Calculated properties

| compound | system | functional | remark | ΔE_f at +2% biaxial strain in the (110) plane, lowest-energy defect orientation [meV] | formation energy at +1% strain under [100] uniaxial stress relative to the unstrained crystal, energetically most favourable orientation [meV] |
|---|---|---|---|---|---|
| body-centered cubic columbium | S(Nb) center | DFT-PBEsol | this method makes the host too soft in shear; it may have changed its form; this method missed its lab check | -89 | -17 |